TiFeCoSi (titanium iron cobalt silicide) (F-43m, no. 216), +0.75% biaxial strain in the (001) plane
functional: MACE-MPA-0 (machine-learned potential)
strain energy: 1.605 meV atom⁻¹
mean in-plane stress σ_∥ (positive = tensile): 2.973 GPa